Calculated properties

a free-standing (001) film of 6 cation layers cut from polar orthorhombic (Pca21) ZrO2, polar axis c, 1×2 cell, with 2 × (OH⁻ added on the positive face and H⁺ added on the negative face), doped with 1 Hf for Zr per 53 Å² cell, dopants in the middle layers
functional: r²SCAN+rVV10
remark: not checked against measurements
mean effective coordination number of Hf: 6.6
mean bond length of Hf: 2.121 Å
mean Bader charge of Hf: 2.65 e
mean change in the bond vectors far from the dopants: 0.00 Å